With r2SCAN, we obtain for orthorhombic CuNi₃Fe₂ in Cmmm a computed bandgap energy of 0.00 eV.